r²SCAN run on hexagonal Ba₃O₂₆Si₄Ta₆ (No. 189) finished: powder SHG coefficient = 0.55 pm/V, d_max for E(2ω) ∥ E(ω) = 0.79 pm/V, nonlinear optical Miller delta δ_M = 0.024 pm/V
r²SCAN run on rhombohedral CdGa₄P₄S (No. 160) finished: rms vibrational amplitude of cadmium along a single axis at T = 298 K = 0.117 Å, rms vibrational amplitude of gallium along a single axis at T = 298 K = 0.085 Å, rms vibrational amplitude of phosphorus along a single axis at T = 298 K = 0.081 Å, rms vibrational amplitude of sulfur along a single axis at T = 298 K = 0.101 Å
r²SCAN run on tetragonal AgOTeY (No. 129) finished: rms displacement of Ag along c at 298 K = 0.137 Å, root-mean-square displacement of silver perpendicular to the c axis at 298 K = 0.134 Å, rms displacement of Y along c at 298 K = 0.085 Å, root-mean-square displacement of yttrium perpendicular to the c axis at 298 K = 0.076 Å, rms displacement of O along c at 298 K = 0.093 Å, root-mean-square displacement of oxygen perpendicular to the c axis at 298 K = 0.077 Å
r2SCAN + spin-orbit coupling run on orthorhombic Ba₃O₄Sn (No. 31), negative charge carriers (e⁻) finished: maximum S²σ/τ at 300 K for abs(S) ≥ 100 μV/K = 11 ×10¹⁰ W/(m K² s)
r2SCAN + spin-orbit coupling run on orthorhombic calcium pyroniobate (No. 36), hole carriers finished: thermopower at 900 K for a doping level of 1e+18 cm⁻³ = 797 μV/K, thermopower at 900 K for a doping level of 1e+19 cm⁻³ = 599 μV/K, thermopower at 900 K for a doping level of 1e+20 cm⁻³ = 401 μV/K, thermopower at 900 K for a doping level of 1e+21 cm⁻³ = 208 μV/K
HSE run on triclinic F₄GeZn (No. 2) finished: ion-clamped dielectric constant = 2.68, n = 1.64, double refraction = 0.062, sub-gap reflectivity R = 0.058, electronic polarizability = 6.71 Å³ per formula unit
r²SCAN run on DyCoIn5 (P4/mmm) finished: mean force-constant self-term for Dy = 112 N/m, mean force-constant self-term for Co = 105 N/m, mean force-constant self-term for In = 91 N/m
r²SCAN run on In2SnSe5 (P1) finished: index of refraction (polarization at polar angle 65° from z, azimuth 96° from x) = 2.334, index of refraction (polarization at polar angle 32° from z, azimuth −124° from x) = 2.620, index of refraction (polarization at polar angle 72° from z, azimuth −3° from x) = 2.753
r2SCAN+rVV10 and r2SCAN run on CHKN2 (P212121) finished: Fröhlich α (electrons) = 3.80, polaron binding energy for electrons = 146 meV, electron-polaron mass m_pol = 1.5 m_0, hole polaron coupling constant (Froehlich alpha) = 11.4, ⟨ħω_LO⟩ = 36 meV
HSE run on tetragonal Ba₃S₆Sc₂ (No. 139) finished: ion-clamped dielectric constant = 5.01, n = 2.24, double refraction = 0.126, sub-gap reflectivity R = 0.146, electronic polarizability = 41.1 Å³ per formula unit
r²SCAN run on tetragonal tungsten digermanide (No. 139), at 300 K finished: median free path ℓ of the phonons that carry heat = 30 nm, thermal-conductivity-weighted median phonon group velocity = 2.3 km s⁻¹, τ_median of heat-conducting phonons = 12 ps
r²SCAN run on orthorhombic AgF₄In (No. 65) (remark: has imaginary modes) finished: largest imaginary phonon frequency = -21 1/cm, upper limit of the phonon spectrum = 572 1/cm, highest longitudinal-optic mode frequency at the Brillouin zone centre = 572 1/cm
r²SCAN run on Be2GeSiAs4 (I-4) finished: Fröhlich α (electrons) = 0.090, polaron binding energy for electrons = 3.9 meV, electron-polaron mass m_pol = 0.32 m_0, hole polaron coupling constant (Froehlich alpha) = 0.097, binding energy of the hole polaron = 4.2 meV, polaronic hole mass = 0.33 m_0
r²SCAN run on HfFeIrGa (F-43m) finished: mean phonon frequency = 166 1/cm, Debye temperature from the mean lattice vibrational frequency = 318 K, maximum phonon gap = 0 1/cm, phonon zero-point energy E_ZP = 30.9 meV atom⁻¹, constant-volume specific heat capacity at 298 K = 0.190 kJ/(kg K)
r²SCAN run on hexagonal AsGeLa₂Ni₂ (No. 187) finished: superconducting transition temperature for μ* = 0.10 = 0.13 K, superconducting transition temperature for μ* = 0.16 = 0.00 K
r²SCAN run on Nd3CuSiS7 (P63), at 300 K finished: lattice thermal conductivity (k_L) = 2.7 W/(m·K), lattice thermal conductivity κ_l in the absence of isotopic disorder = 2.7 W/(m·K), κ_L at 100 nm grain size = 1.7 W/(m·K), thermal diffusivity of the lattice = 1.6 mm²/s, volumetric specific heat at constant volume = 1.71 MJ/(m³ K), heat-capacity-weighted relative anharmonic linewidth (% of phonon frequency) = 1.4